Calculated properties

According to DFT-HSE06, a Si atom (bonded to 3 Si at 2.35 to 2.41 Å; 2.2 Å from the defect's centre; 7.3 Å into the Si0.75Ge0.25 from the Si0.75Ge0.25/SiO2 interface at the channel's lower face) at a Si vacancy (charge -1; spin moment 1 μB; 7.3 Å into the Si0.75Ge0.25 from the Si0.75Ge0.25/SiO2 interface at the channel's upper face) in a stack of HfO2/SiO2 on Si0.75Ge0.25(001) pseudomorphically strained to Si (remark: one small model of the interface; the alloy is an ordered stand-in) has a net charge on Si from ground-state IAO population analysis of -0.08 e.
According to DFT-HSE06, a Si atom (bonded to 1 O at 1.66 Å, 1 Ge at 2.32 Å and 2 Si at 2.32 to 2.61 Å; 1.4 Å from the defect's centre; 0.9 Å into the Si0.5Ge0.5 from the interface) at an O vacancy (charge 0; 0.4 Å into the Si0.5Ge0.5 from the interface) in a stack of film of SiO2 on (001) Si0.5Ge0.5 fully strained to Si (remark: one small model of the interface; the alloy is an ordered stand-in) has a net charge on Si from ground-state IAO population analysis of 0.58 e.
At the DFT-HSE06 level, a Si atom (bonded to 3 C at 1.85 Å and 1 Si at 2.25 Å; bonded to the added Si; 6.8 Å into the 4H-SiC from the interface) at Si on C's site (charge +1; spin moment 1 μB; 6.9 Å into the 4H-SiC from the interface) in a stack of SiO2-covered 4H-SiC(11-20) (remark: one small model of the interface) shows a net charge on Si from ground-state IAO population analysis of 0.91 e.
At the DFT-HSE06 level, a Si atom (bonded to 1 H at 1.53 Å, 1 O at 1.64 Å and 2 Si at 2.35 to 2.38 Å; 2.2 Å from the defect's centre; 1.0 Å into the Si from the interface) at a regular Si-Si bond with added F (charge 0; spin moment 1 μB; 0.9 Å into the Si from the interface) in a stack of Si4O5N2 on Si(001) (remark: one small model of the interface; a bond of the stack has broken) shows a net charge on Si from ground-state IAO population analysis of 0.72 e.